Within PBEsol ΔSCF on HSE06 geometries, a Ga atom (bonded to 3 N at 1.90 to 1.91 Å and 1 S at 2.25 Å; bonded to the added S; 1.5 Å into the GaN from the interface at the N face (000-1) of GaN) at an N dangling bond (backed by three Ga) with S in place of the N (charge 0; 0.4 Å into the GaN from the interface at the N face (000-1) of GaN) in a stack of SiO$_{2}$/GaN stack with interfaces on the polar GaN faces (remark: atoms' shifts narrowly missed their lab check; one small model of the interface) is found to have a core-level Ga 2p binding-energy shift (relative to the mean line inside the GaN without the defect) of 0.05 eV, an initial-state part of the Ga 2p shift (relative to the mean line inside the GaN without the defect) of 0.11 eV and a final-state (screening) part of the Ga 2p shift (relative to the mean line inside the GaN without the defect) of -0.06 eV.

Within rev-vdW-DF2//r²SCAN+rVV10, the ligand transfer F* + Zn(C2H5)2 → C2H5* + ZnF(C2H5), which hands C2H5 to the added Zr atom (originally bonded to 6 F) on β-ZrF$_{4}$(100) plus one ZrF$_{4}$ formula unit (1.54 nm² cell) (remark: r2SCAN+rVV10 missed its lab check on barriers; a lower path may exist) is found to have an activation barrier (from the adsorbed state) of 0.35 eV, a transition-state energy (relative to the separated reactants) of -0.19 eV and a reverse barrier (from the adsorbed products) of 0.19 eV.

clean hexagonal La$_{2}$O$_{3}$(0001) after uptake of 5.8 HBr/nm² (1.20 nm² cell) was studied in r²SCAN+rVV10 (remark: a rebuilt layer, which a real surface needn't reach; from a provisional projection), where its mean Br-La ICOHP (added Br bonded to 3 La) equals -2.24 eV and its mean Br-La bond order ICOBI (added Br bonded to 3 La) equals 0.38.

Within r²SCAN, an In atom (with a share of the trapped electrons; neighbours O at 2.15, 2.18, 2.18 and 2.22 Å; nearest metal In at 2.90 Å; 1.77 Å from the defect) at an O vacancy holding one H (charge -1; as H on metal; the missing O was bonded to 4 In; nearest metals In at 1.7 Å, In at 1.8 Å, In at 2.2 Å, In at 2.4 Å and Zn at 3.2 Å) in amorphous indium gallium zinc oxide with an atomic ratio of In:Ga:Zn = 5:1:3 (remark: not checked against measurements; a learned potential made the glass; it may ionize in a larger cell; metals trap two of the electrons, and in HSE06 such forms are almost never as stable as charge +1; without the cell's charged background, about 0.2 eV higher per unit of positive charge; with the core hole its sign may differ) is found to have an initial-state In 1s binding-energy shift (relative to its element's mean in the defect-free film) of 0.26 eV and an initial-state In 1s binding-energy shift (relative to the same atom without the defect) of 0.28 eV.